Calculated properties

Within r2SCAN on HSE06 geometries, a Ti–F defect pair (TiHf–FO) in HfZrO4 (space group Pc, No. 7) (polar orthorhombic phase, Hf and Zr in alternate (001) planes, charge 0, spin 1/2, on the O site with 2 Hf and 1 Zr at a mean 2.11 Å, about C1 symmetry, nucleus: Zr with 7 O at 2.04 to 2.25 Å, 3.35 Å from the atom with the most spin) (remark: hardly checked against measurements for such a metal; the isotropic part is numerically unsure by about 3 MHz; the isotropic part lacks core polarization; in a test radical the isotropic part was over 25% off the all-electron value) is found to have a ⁹¹Zr isotropic hyperfine coupling constant of -6.29 MHz.
Within PBEsol on HSE06 geometries, Ga on Zr's site next to Sc on Zr's site in monoclinic ZrO2 (space group P21/c) (charge -1, spin 1/2, about C1 symmetry, nucleus: Zr with 7 O at 2.05 to 2.27 Å, 3.68 Å from the atom with the most spin) (remark: this charge is never the stable one; the isotropic part is numerically unsure by about 3 MHz; the isotropic part lacks core polarization) is found to have a ⁹¹Zr isotropic hyperfine coupling constant of 0.88 MHz.